- In3Ga2AlP6 (indium gallium aluminum phosphide) (space group P3m1, #156), neutral missing phosphorus atom (VP) (site 5 of 6), 36 atoms per supercell: r²SCAN (remark: doubtful: two programs disagree under PBEsol) net spin magnetization integrated over the cell 1 μB
- CdZn2O3 (cadmium zinc oxide) (space group P63mc, #186), neutral missing cadmium atom (VCd), 36 atoms per supercell: MS2 (remark: doubtful: the moment doesn't fit the electron count, so bands are partly filled on this k-mesh) net spin magnetization integrated over the cell 1.75 μB, maximum spin magnetic moment on a single atom 0.374 μB